Q: What does DFT-HSE06 give for Si on La's site next to a vacancy of O in hexagonal La2O3 (P-3m1) (charge 0, spin 1/2, on the O site with 4 La at a mean 2.39 Å, about Cs symmetry, nucleus: O with 4 La at 2.36 to 2.41 Å, 4.66 Å from the atom with the most spin) (remark: this charge is never the stable one)?
A: The smallest-magnitude principal value of the ¹⁷O hyperfine tensor is -0.16 MHz, the intermediate-magnitude principal value of the ¹⁷O hyperfine tensor is -0.17 MHz, the ¹⁷O HFC principal value A_ii (greatest in magnitude) is -5.17 MHz and the core correction A_1c to the ¹⁷O Fermi-contact hyperfine coupling is 1.20 MHz.